First-principles data

formula & space group & system & method & formation energy per atom [eV atom⁻¹] \\
\hline
TaMoCo$_4$ & #164 & - & PBEsol & -0.15 \\
Pd$_3$Au$_2$Sn$_3$ & #166 & - & HSE06 & -0.28 \\
CaMg$_5$ZnCu & #15 & - & r2SCAN & -0.07 \\
PuI3 & - & sheet & PET-OMat-S (machine-learned potential) & -1.28 \\
HfCo$_4$Ge$_6$ & #121 & - & PBEsol & -0.36 \\
MgPo & #216 & - & RPA@r2SCAN & -0.85 \\
ScFeC$_2$ & #129 & - & WC & -0.37 \\
In$_8$C$_4$S$_2$TeSe & #44 & - & PET-OMAD-S (machine-learned potential) & 0.48 \\